Task: estimate the hybrid DFT (HSE06) result for FePt4Pd4 (space group I4/mmm).
Answer: N(E) within ~0.2 eV of EF 0.431 states/eV per atom, spin polarisation near the Fermi level -48.77 % and max. atomic spin moment ms 3.812 Bohr magnetons